First-principles data

[DFT (r2SCAN)] reduced-density amorphous InGaZnO₄ (ρ = 4.75 g cm⁻³), O atom (bonded to 1 In, 1 Ga and 2 Zn; 3.20 Å from the defect) at an O vacancy (charge 0; the missing O was bonded to 1 In, 1 Ga and 2 Zn; nearest metals Zn at 2.1 Å, Ga at 2.2 Å, In at 2.3 Å, Zn at 2.4 Å and Zn at 3.0 Å) (remark: not checked against measurements; a learned potential made the glass; with the core hole its sign may differ): initial-state O 1s binding-energy shift (relative to its element's mean in the defect-free film) = 0.20 eV, initial-state O 1s binding-energy shift (relative to the same atom without the defect) = -0.13 eV